At the r²SCAN level, L10 CoNi shows a ρ_calc of 9.20 g cm⁻³, an energy above the convex hull of competing phases of 11 meV/atom, an E_coh of 4.68 eV atom⁻¹ and a DOS at E_F of 0.61 per eV per atom.

At the r²SCAN level, the Fe-Co-Be compound FeCoBe2 (No. 139) shows a ρ_calc of 5.81 g cm⁻³, an energy above the convex hull of competing phases of 124 meV/atom, an E_coh of 4.35 eV atom⁻¹ and a DOS at E_F of 0.51 per eV per atom.

At the r²SCAN level, CoZn3 (I4/mmm) shows a ρ_calc of 8.33 g cm⁻³, an E_coh of 2.32 eV atom⁻¹ and a DOS at E_F of 0.134 per eV per atom.

At the r²SCAN level, TlBa2Hg2V3O12 (No. 142) shows a ρ_calc of 6.50 g cm⁻³, an energy above the convex hull of competing phases of 39 meV/atom and an E_coh of 5.01 eV atom⁻¹.

In the lab, GeTe (R3m) shows a density of 6.14 g/cm³. At the r²SCAN+D4 level, alpha-GeTe (R3m) shows a ρ_calc of 5.94 g cm⁻³.

As measured, KAl11O17 (P63/mmc) has a density of 3.3 g/cm³ (β-alumina). At the r²SCAN level, K-beta-alumina (KAl11O17) shows a ρ_calc of 3.27 g cm⁻³, an energy above the convex hull of competing phases of -10 meV/atom and an E_coh of 6.31 eV atom⁻¹.

In experiments on BiI3 (R-3), the density is 5.778 g/cm³ (hexagonal, 288 K) and the cohesive energy is 1.62 eV per atom (heats of formation). At the r²SCAN+rVV10 level, rhombohedral bismuth(III) iodide shows a ρ_calc of 5.70 g cm⁻³, an energy above the convex hull of competing phases of -146 meV/atom and an E_coh of 2.24 eV atom⁻¹.

At the r²SCAN level, Th2Mn6CoNiP24 (No. 148) shows a ρ_calc of 5.63 g cm⁻³, an energy above the convex hull of competing phases of 45 meV/atom, an E_coh of 4.12 eV atom⁻¹ and a DOS at E_F of 0.10 per eV per atom.

As measured, Te (P3121) has a cohesive energy of 197 kJ/mol, or 2.04 eV per atom (atomisation energy). As measured, Te (hexagonal-rhombohedral, metallic, P3121) has a density of 6.24 g/cm³. According to r²SCAN+rVV10, Te (tellurium) (No. 221) has a ρ_calc of 6.62 g cm⁻³, an E_coh of 2.42 eV atom⁻¹ and a DOS at E_F of 0.547 per eV per atom.

At the r²SCAN level, RuZnSn (Fdd2) shows a ρ_calc of 9.90 g cm⁻³, an energy above the convex hull of competing phases of 61 meV/atom and an E_coh of 3.76 eV atom⁻¹.

According to r²SCAN+rVV10, Ga2SnBi2 (I4/mmm) has a ρ_calc of 8.72 g cm⁻³, an energy above the convex hull of competing phases of 176 meV/atom, an E_coh of 2.75 eV atom⁻¹ and a DOS at E_F of 0.44 per eV per atom.

Experiment gives SrLaGa3O7 (P-421m) a density of 5.25 g/cm³ (single crystal, 298 K, approximate, pink Er-doped crystal, specific gravity). According to r²SCAN, strontium lanthanum gallium oxide (SrLaGa3O7) (No. 35) has a ρ_calc of 5.26 g cm⁻³, an energy above the convex hull of competing phases of -13 meV/atom and an E_coh of 5.53 eV atom⁻¹.

According to r²SCAN+U, KCuO2 (potassium cuprate(III)) (No. 127) has a ρ_calc of 4.01 g cm⁻³ and an energy above the convex hull of competing phases of 59 meV/atom.

According to r²SCAN+rVV10, GaAl3Sb4 (I-42m) has a ρ_calc of 4.56 g cm⁻³, an energy above the convex hull of competing phases of 2 meV/atom and an E_coh of 3.40 eV atom⁻¹.

At the rev-vdW-DF2 level, B2OS2 (No. 166) shows a ρ_calc of 2.62 g cm⁻³ and an energy above the convex hull of competing phases of 7 meV/atom.

According to r²SCAN, Ti5ON4 (I4/m) has a ρ_calc of 5.41 g cm⁻³, an energy above the convex hull of competing phases of 15 meV/atom, an E_coh of 6.64 eV atom⁻¹ and a DOS at E_F of 0.37 per eV per atom.

At the vdW-DF-cx level, BiRe4S8Br2 (No. 2) shows a ρ_calc of 6.93 g cm⁻³ and an energy above the convex hull of competing phases of 45 meV/atom.

At the r²SCAN level, strontium lutetium nickel oxide (SrLu2NiO5) (No. 62) shows a ρ_calc of 8.44 g cm⁻³ and an E_coh of 6.30 eV atom⁻¹.

At the r²SCAN level, NiRh3Si8 (Pm-3m) shows a ρ_calc of 5.67 g cm⁻³, an energy above the convex hull of competing phases of 25 meV/atom, an E_coh of 5.35 eV atom⁻¹ and a DOS at E_F of 0.20 per eV per atom.

According to r²SCAN, HfTaN2 (Pbcm) has a ρ_calc of 14.53 g cm⁻³, an energy above the convex hull of competing phases of 102 meV/atom, an E_coh of 7.51 eV atom⁻¹ and a DOS at E_F of 0.28 per eV per atom.

As measured, CsN3 (I4/mcm) has a density of 3.5 g/cm³ (approximate). According to r²SCAN, tetragonal CsN3 (I4/mcm) has a ρ_calc of 3.32 g cm⁻³, an energy above the convex hull of competing phases of -14 meV/atom and an E_coh of 3.95 eV atom⁻¹.

At the r²SCAN level, tungsten molybdenum aluminum boride (W3MoAl4B4) (No. 44) shows a ρ_calc of 9.58 g cm⁻³, an energy above the convex hull of competing phases of 6 meV/atom, an E_coh of 6.08 eV atom⁻¹ and a DOS at E_F of 0.19 per eV per atom.

According to r²SCAN, thorium aluminum carbide (ThAl4C4) (No. 87) has a ρ_calc of 5.72 g cm⁻³, an energy above the convex hull of competing phases of -28 meV/atom and an E_coh of 5.97 eV atom⁻¹.

At the r²SCAN level, hafnium sulfide (Hf3S4) (No. 65) shows a ρ_calc of 8.33 g cm⁻³, an energy above the convex hull of competing phases of 98 meV/atom, an E_coh of 6.09 eV atom⁻¹ and a DOS at E_F of 0.40 per eV per atom.